Within PBEsol+DMFT, Cs_Rb in Rb2CoS2 (Ibam) (substitution level 1/12) (remark: not the ground state) is found to have a max. long-lived d moment (PM state) of 2.829 μ_B and an instantaneous d-shell moment (maximum over sites) of 2.865 μ_B.
Within PBEsol, Ag_Pt in Ba2PtZn3Ga4 (P-4m2) (substitution level 1/4) is found to have a N(E) within ~0.4 eV of E_F of 0.510 states/eV per atom.